Calculated properties

Crystal	Space group	Method	Remark	Highest phonon wavenumber at q = 0 (without LO–TO splitting) [cm⁻¹]
Fe7PdPt4	P-1, No. 2	PET-OMat-S (machine-learned potential)	without LO-TO splitting	239
Co5CuNi	I4mm, No. 107	PET-OMat-S (machine-learned potential)	without LO-TO splitting	266
Al2C2Cr3Ta	P3m1, No. 156	DFT-HSE06	without LO-TO splitting	717
Ag3Au3Sn2	R3m, No. 160	PET-MAD-S 1.6 (machine-learned potential)	without LO-TO splitting	128